Computed values

compound & symmetry & theory & result \\
\hline
RbScTiBr6 & No. 15 & r2SCAN+U+rVV10 & magnetic moment 0.22 μB per atom \\
RbTlBeCl4 & No. 11 & r2SCAN+rVV10 & centroid of the occupied Cl 3p PDOS (E_VBM = 0) -1.45 eV \\
BaAgGa11 & No. 12 & r2SCAN & E_form -0.07 eV/atom \\
ordered CaZr0.5Ti0.5O3 & No. 14 & r2SCAN & elastic stiffness constant C11 289 GPa; elastic stiffness constant C12 129 GPa; elastic stiffness constant C13 99.4 GPa; elastic stiffness constant C22 316 GPa; elastic stiffness constant C23 100 GPa; elastic stiffness constant C33 321 GPa \\